Formula; Symmetry; Case; Functional; Remark; Energy per atom referenced to the R3m structure [meV/atom]
6H-SiC; P6_3mc; initial space group P63mc, form 2; SCAN; doubtful: it includes the strain energy of another functional's geometry; -1.77